Calculated properties

## N-substituted 4H-SiC (P63mc, 2.78% of Si atoms replaced, dopant density 1.3×10²¹ cm⁻³), ordered neutral k-site dopants, 4 C neighbors, undoped-host lattice (r2SCAN), site sym. m, w/o SOC
LAK on r2SCAN geometries results
remark: not checked against measurements; another form is close in energy, and other methods may prefer it; the valence band edge is ill-defined
calculated mean energy of the majority-spin N p level in the gap (above the valence band edge): 1.05 eV
calculated bottom of the majority-spin N p level in the gap (above the valence band edge): 0.76 eV
calculated top of the majority-spin N p level in the gap (above the valence band edge): 1.20 eV
filling of the majority-spin N p level in the gap: 100 %
share on N of the majority-spin N p level in the gap: 35 %